First-principles data

With HSE06 hybrid DFT, we obtain for monoclinic MgCd₅S₆ (Cm) a calculated Eg of 2.44 eV. With r2SCAN meta-GGA, we obtain for double perovskite NaBa₂O₆I a mean atomic volume of 14.5 A^3/atom.